First-principles data

[r2SCAN+rVV10 with HSE06 band edges] Fm-3m BaF2(111) on R-3c Ga2O3(0001): ΔE_v (film relative to the substrate) = -2.38 eV, ΔE_c (film relative to the substrate) = 1.82 eV
[r2SCAN+rVV10 with HSE06 band edges] Fm-3m NaI(110) on F-43m Li2AgSb(110), fit 3: ΔE_v (film relative to the substrate) = -3.68 eV, ΔE_c (film relative to the substrate) = 0.124 eV
[r2SCAN+rVV10 with HSE06 band edges] P42/nmc HfO2(100) on R3m BaTiO3(11-20): ΔE_v (film relative to the substrate) = -0.552 eV, ΔE_c (film relative to the substrate) = 2.09 eV
[r2SCAN+rVV10 with HSE06 band edges] Pn-3m Cu2O(111) on Pmc21 AlGaN2(010) [wurtzite (10-10)]: ΔE_v (film relative to the substrate) = 1.28 eV, ΔE_c (film relative to the substrate) = -1.15 eV
[r2SCAN+rVV10 with HSE06 band edges] Pm-3m SrTiO3(100) on R-3 La4Ti3O12(10-14): ΔE_v (film relative to the substrate) = 0.0614 eV, ΔE_c (film relative to the substrate) = -1.10 eV
[r2SCAN+rVV10 with HSE06 band edges] R-3m CdCl2(0001) on P-3m1 Ag2BaS2(0001): ΔE_v (film relative to the substrate) = -3.61 eV, ΔE_c (film relative to the substrate) = -0.732 eV
[r2SCAN+rVV10 with HSE06 band edges] Fm-3m CaS(100) on P-4m2 AlInP2(001) [zincblende (100)]: ΔE_v (film relative to the substrate) = -1.38 eV, ΔE_c (film relative to the substrate) = -0.173 eV
[r2SCAN+rVV10 with HSE06 band edges] P63/mmc BN(0001) on R3m InGaZnO4(11-20): ΔE_v (film relative to the substrate) = -0.0288 eV, ΔE_c (film relative to the substrate) = 2.50 eV
[r2SCAN+rVV10 with HSE06 band edges] Pnma GdAlO3(001) on Pnma YFeO3(100), fit 2 (remark: 4f levels left out): ΔE_v (film relative to the substrate) = -0.805 eV, ΔE_c (film relative to the substrate) = 2.40 eV
[r2SCAN+rVV10 with HSE06 band edges] Fm-3m CaS(100) on P-3m1 BaMg2Bi2(0001): ΔE_v (film relative to the substrate) = -2.87 eV, ΔE_c (film relative to the substrate) = -0.0446 eV
[r2SCAN+rVV10 with HSE06 band edges] I-42d CuGaSe2(101) on I-42d CuInSe2(101): ΔE_v (film relative to the substrate) = -0.0250 eV, ΔE_c (film relative to the substrate) = 0.597 eV
[r2SCAN+rVV10 with HSE06 band edges] Fm-3m BaF2(111) on Pm-3m LaAlO3(110): ΔE_v (film relative to the substrate) = -3.51 eV, ΔE_c (film relative to the substrate) = 0.457 eV
[r2SCAN+rVV10 with HSE06 band edges] P-3m1 CaMg2As2(10-11) on Fm-3m CaS(100): ΔE_v (film relative to the substrate) = 1.92 eV, ΔE_c (film relative to the substrate) = 0.362 eV
[r2SCAN+rVV10 with HSE06 band edges] Fm-3m Ar(100) on P4/nmm NdOBr(001) (remark: 4f levels left out): ΔE_v (film relative to the substrate) = -3.25 eV, ΔE_c (film relative to the substrate) = 1.67 eV
[r2SCAN+rVV10 with HSE06 band edges] Fm-3m CaO(100) on P-43m Cu3TaSe4(100): ΔE_v (film relative to the substrate) = -0.978 eV, ΔE_c (film relative to the substrate) = 1.94 eV
[r2SCAN+rVV10 with HSE06 band edges] F-43m GaSb(111)A on R-3c Al2O3(0001): ΔE_v (film relative to the substrate) = 4.82 eV, ΔE_c (film relative to the substrate) = -2.76 eV
[r2SCAN+rVV10 with HSE06 band edges] I-42d MgGeP2(110) on Pm-3m SrTiO3(110): ΔE_v (film relative to the substrate) = 2.95 eV, ΔE_c (film relative to the substrate) = 1.70 eV
[r2SCAN+rVV10 with HSE06 band edges] P63mc AlN(11-20) on P-3m1 Pr2O3(01-11) (remark: 4f levels left out): ΔE_v (film relative to the substrate) = 1.11 eV, ΔE_c (film relative to the substrate) = 1.56 eV
[r2SCAN+rVV10 with HSE06 band edges] Fm-3m ScN(100) on R-3m NaScO2(10-14): ΔE_v (film relative to the substrate) = 2.79 eV, ΔE_c (film relative to the substrate) = -2.07 eV
[r2SCAN+rVV10 with HSE06 band edges] Pm-3m SrTiO3(110) on Pnma LaGaO3(100): ΔE_v (film relative to the substrate) = 0.295 eV, ΔE_c (film relative to the substrate) = -1.87 eV
[r2SCAN+rVV10 with HSE06 band edges] Ima2 Ba2In2O5(100) on I4/mmm Ba2SnO4(001): ΔE_v (film relative to the substrate) = 2.26 eV, ΔE_c (film relative to the substrate) = 0.0164 eV
[r2SCAN+rVV10 with HSE06 band edges] P63mc BeO(0001)A on C2/c CaAl4O7(100), fit 2: ΔE_v (film relative to the substrate) = -1.57 eV, ΔE_c (film relative to the substrate) = 2.15 eV
[r2SCAN+rVV10 with HSE06 band edges] R-3 CaSnO3(0001) on P42/mnm SnO2(101): ΔE_v (film relative to the substrate) = 0.995 eV, ΔE_c (film relative to the substrate) = 2.95 eV
[r2SCAN+rVV10 with HSE06 band edges] Fm-3m Li2Te(110) on Fm-3m Li2S(110), fit 4: ΔE_v (film relative to the substrate) = 0.902 eV, ΔE_c (film relative to the substrate) = -0.503 eV